When a gain peak (mostly the C-C stretch of CH bonded to two C and Ru; the lower in wavenumber of 2 such) in the infrared difference spectrum (after less before, reacting groups only, field normal to the surface, 20 cm-1 line width) of the step Si-H* + RuCp2 → Si-Ru(C5H5)* + CpH on dimerized Si(100) slab (2×1 reconstruction, one terminal H per dimer atom) (1.2 nm² per periodic cell) is calculated with r²SCAN+rVV10 (remark: not checked against measurements; this method's intensities are noisy on Si and Ge, and weak ones by twofold or more; the product may have lower forms), the infrared intensity per cell of a single line as high as the gain peak is 2.6 km/mol.
We ran r²SCAN+rVV10 on a gain peak (mostly the O-H stretch of hydrogen-bonded OH bonded to Si; the higher in wavenumber of 2 such) in the infrared difference spectrum (after less before, reacting groups only, field normal to the surface, 20 cm-1 line width) of the step O-H* + SiPh(OMe)3 → O-SiPh(OMe)2* + MeOH on low-cristobalite SiO₂(101) (single-silanol coverage: 4.9 nm⁻²) (1.6 nm² per periodic cell) (remark: not checked against measurements; the product may have lower forms) and found that its infrared intensity per cell of a single line as high as the gain peak is 140 km/mol.